{"compound": "Sn2Ge3C", "space_group": "P3m1", "system": "(11-20) surface, 7.9 Å film", "method": "PBEsol", "surface energy σ [J/m^2]": 0.73}
{"compound": "ZnBi2O4", "space_group": "C2/m, no. 12", "method": "r2SCAN", "lattice parameter along the a axis [Å]": 10.32, "b-axis lattice constant [Å]": 3.416, "lattice constant c [Å]": 6.657}
{"compound": "PbCdSn2Se4", "space_group": "Pm", "system": "neutral Sn interstitial, 32-atom cell", "method": "TPSSh", "remark": "doubtful: the cells may differ in a second way, such as a distortion that only some of them made, so their differences needn't come from the stated change", "calculated maximum bandgap in the neighbourhood of the Fermi energy [eV]": 0.402, "calculated gap between the highest occupied and lowest unoccupied levels [eV]": 0.402}
{"compound": "Hg3Zn2Se2Te3 (010)", "space_group": "Cm, no. 8", "system": "4.3 Å film", "method": "PBEsol+D3(BJ)", "ionization potential (IP) [eV]": 5.44}
{"compound": "PdCu3 (10-10)", "space_group": "P63/mmc, no. 194", "system": "9.0 Å film", "method": "BEEF-vdW", "work function [eV]": 5.05}
{"compound": "ZnSiO3 (zinc metasilicate)", "space_group": "Ibam, no. 72", "system": "Cu atom occupying a Zn lattice site (Cu_{Zn}), 1 in 8", "method": "mTASK", "M_tot per cell [Bohr magnetons]": 0.997, "maximum local spin moment [Bohr magnetons]": 0.744}
{"compound": "FeRh2Al8", "system": "film, in (001) orientation,, about 11 Å thick (on the ordered crystal's own axes)", "method": "PBEsol", "remark": "not the ground state", "lattice parameter along the a axis [Å]": 4.038, "b-axis lattice constant [Å]": 7.352, "mean nearest-neighbour (NN) spacing [Å]": 2.477, "separation of the outermost nuclei along the surface normal [Å]": 9.321}
{"compound": "Rb9BaCu2Sb4", "space_group": "P1, no. 1", "system": "far pair", "method": "LDA", "remark": "doubtful: it includes the strain energy of another functional's geometry", "defect–defect interaction energy (negative if attractive) [eV]": -0.542}
{"compound": "Ta3Mo2", "space_group": "I4/mmm, no. 139", "system": "neutral Mo vacancy (V_{Mo}), 25-atom cell, Mo-rich", "method": "r²SCAN+SOC", "formation enthalpy [eV]": 3.33}
{"compound": "Zr2ZnIn", "system": "film, in (100) orientation,, about 11 Å thick ({110} on the underlying tetragonal axes), with Ga for the outermost In", "method": "HSE06", "work function [eV]": 3.75}
{"compound": "GaTeSiAs", "space_group": "P3m1", "system": "sheet, 3 layers", "method": "r²SCAN+D4", "remark": "doubtful", "E_vac − E_CBM [eV]": 4.89}
{"compound": "Ba6Pt2Au", "space_group": "P-31m, no. 162", "method": "PBEsol", "volume [Å³ per atom]": 44.2}
{"compound": "Ti3NSe (110)", "space_group": "Cmcm, no. 63", "system": "9.2 Å film", "method": "PBEsol", "work function [eV]": 3.60}
{"compound": "y-yttrium pyrosilicate", "system": "W atom occupying an Y lattice site (W_{Y}), 1 in 8", "method": "PBEsol", "M_tot per cell [Bohr magnetons]": 3}
{"compound": "Pu2ZnGa3", "space_group": "R-3m", "method": "TM", "remark": "doubtful: it includes the strain energy of another functional's geometry", "alloy formation enthalpy from the Fd-3m parent compounds PuZn2 and PuGa2 [meV atom⁻¹]": -22.94}
{"compound": "SnPt3SSe7", "space_group": "P3m1", "method": "GFN1-xTB (tight binding)", "density of states N(E) averaged over approximately EF ± 0.4 eV [states/eV per atom]": 0.437}
{"compound": "Sc6PTe3Se2", "space_group": "C2/m, no. 12", "system": "Y atom occupying a Sc lattice site (Y_{Sc}) (site 2 of 2), 1 in 18", "method": "r2SCAN", "lattice parameter along the a axis [Å]": 6.904, "b-axis lattice constant [Å]": 11.97, "lattice constant c [Å]": 7.029, "average nearest-neighbor distance at the 6-coordinate dopant site [Å]": 2.910, "relative change in mean atomic volume [%]": 1.074}
{"compound": "Ca2HfO4 (100)", "space_group": "Pbam, no. 55", "system": "11.4 Å film", "method": "vdW-DF-C09", "surface energy σ [J/m^2]": 1.79}
{"compound": "Ga3PAs2", "space_group": "C2221, no. 20", "system": "neutral P-on-As antisite defect (P_{As}) (site 2 of 2), 24-atom cell, from the pure elements", "method": "mBEEF", "remark": "doubtful: it includes the strain energy of another functional's geometry", "formation enthalpy [eV]": -0.04}
{"compound": "Ba4Sr4Ca5", "space_group": "I4/m, no. 87", "method": "PBEsol", "bulk modulus B0 [GPa]": 13}
{"compound": "Hf6NiTe2", "space_group": "P31m, no. 157", "system": "P atom occupying a Te lattice site (P_{Te}), 1 in 6", "method": "PBEsol", "substitution energy [eV]": -1.34}
{"compound": "HfTaC2 (101)", "space_group": "P4/nmm, no. 129", "system": "9.0 Å film", "method": "PBEsol", "calculated electronic band gap [eV]": 0.00}
{"compound": "Pt5S3Se6Te", "space_group": "P3m1", "system": "neutral Se vacancy (site 5 of 6), 45-atom cell", "method": "r²SCAN+D3(BJ)", "density of states N(E) averaged over approximately EF ± 0.4 eV [states/eV per atom]": 0.277}
{"compound": "Au5AgGa", "space_group": "P4/mmm, no. 123", "system": "neutral Ag vacancy (V_{Ag}), 28-atom cell", "method": "r²SCAN+SOC", "density of states N(E) averaged over approximately EF ± 0.4 eV [states/eV per atom]": 0.310}
{"compound": "antifluorite magnesium germanide (111)", "system": "7.4 Å film", "method": "LDA", "remark": "doubtful: it includes the strain energy of another functional's geometry", "surface energy σ [J/m^2]": 0.70}
{"compound": "Co2Pt (001)", "space_group": "I41/amd, no. 141", "system": "5.5 Å film", "method": "r2SCAN", "remark": "doubtful", "magnetic moment [Bohr magnetons per atom]": 1.50}
{"compound": "VNbO4 (100)", "space_group": "Cmm2, no. 35", "system": "9.9 Å film", "method": "HISS", "magnetic moment [Bohr magnetons per atom]": 0.23}
{"compound": "Ca3Mg4Ge4", "space_group": "C2/m", "system": "Zn substituting for Ge (6-fold site), 1 in 12", "method": "SevenNet-l3i5 (machine-learned potential)", "substitution energy [eV]": 0.89}
{"compound": "Co2AlSi", "system": "film, in (110) orientation,, about 8 Å thick (on the ordered crystal's own axes), with Ga for the outermost Al", "method": "r2SCAN", "magnetic moment [Bohr magnetons per atom]": 0.37}
{"compound": "zircon (ZrSiO4)", "method": "HSE06", "bulk modulus B0 [GPa]": 229, "observed": "bulk modulus = 227.9 GPa (zircon, single crystal, 298 K, adiabatic, nonmetamict)"}
{"compound": "LiScAs2O7", "space_group": "C2, no. 5", "method": "HSE06", "calculated maximum bandgap in the neighbourhood of the Fermi energy [eV]": 5.975, "calculated gap between the highest occupied and lowest unoccupied levels [eV]": 5.975}
{"compound": "Ag3Cu2", "space_group": "R-3m", "system": "neutral Ag vacancy (next to 9 Ag and 3 Cu), 35-atom cell, Ag-rich", "method": "r²SCAN+rVV10", "formation enthalpy [eV]": 0.93}